Computed values

[LAK on r2SCAN geometries] amorphous In-Zn oxide (In:Zn = 2:1), O atom (of a hydroxyl; neighbours Zn at 1.96 Å (which has 4 O), In at 2.30 Å (5 O), In at 2.49 Å (7 O); H at 0.984 Å; 0.98 Å from the defect) at interstitial H (charge -1; as a hydroxyl; nearest metals In at 2.3 Å, Zn at 2.3 Å, In at 2.4 Å, In at 2.5 Å and In at 2.9 Å) (remark: such values missed their lab check; a learned potential made the glass; it may ionize in a larger cell; metals trap two of the electrons, and in HSE06 such forms are almost never as stable as charge +1; includes a lasting rearrangement of the glass; the sign means little, as η is near 1): nuclear quadrupole coupling constant C_Q of ¹⁷O = -4.97 MHz, η (EFG) = 0.83
[r2SCAN] non-crystalline InGaZnO4, O atom (bonded to 1 In, 1 Ga and 1 Zn at 1.81 to 2.10 Å), defect-free, quenched sample 7 (remark: such values missed their lab check; a learned potential made the glass; the sign means little, as η is near 1): nuclear quadrupole coupling constant C_Q of ¹⁷O = -3.22 MHz, η (EFG) = 0.93